Calculated properties

With r2SCAN, we obtain for Pt3La2 (space group Immm) an electronic density of states at the Fermi level N(E_F) of 0.53 per eV per atom.

With r2SCAN, we obtain for Rh8Ca4P7 (space group P2_1/m) an electronic density of states at the Fermi level N(E_F) of 0.44 per eV per atom.

With r2SCAN, we obtain for AgMg11Ba (space group C2/m) an electronic density of states at the Fermi level N(E_F) of 0.45 per eV per atom.

Calculations on SnGa3Au4 (space group Pmm2) with r2SCAN yield an electronic density of states at the Fermi level N(E_F) of 0.28 per eV per atom.

With r2SCAN, we obtain for Sc2RhCu (space group Pmma) an electronic density of states at the Fermi level N(E_F) of 0.52 per eV per atom.

With r2SCAN, we obtain for RhNbTa6 (space group Amm2) an electronic density of states at the Fermi level N(E_F) of 0.70 per eV per atom.

Calculations on IrRh2MgB (space group P4/mmm) with r2SCAN yield an electronic density of states at the Fermi level N(E_F) of 0.49 per eV per atom.

With r2SCAN, we obtain for Cu11NiY (space group C2/m) an electronic density of states at the Fermi level N(E_F) of 0.38 per eV per atom.